DFT results

formula, symmetry, case, theory, result
hexagonal Tl3AsO4, P6_3, "Si_As, 1 out of 4", hybrid DFT (HSE06), computed widest band gap in the vicinity of the Fermi level 3.063 eV; computed electronic gap between occupied and empty levels 0.127 eV; total spin magnetic moment of the cell 0.995 Bohr magnetons; maximum atom-resolved spin moment 0.130 Bohr magnetons
monoclinic Al2Ga3InN6, Cm, -, DFT (PBEsol), computed widest band gap in the vicinity of the Fermi level 1.791 eV; computed electronic gap between occupied and empty levels 1.791 eV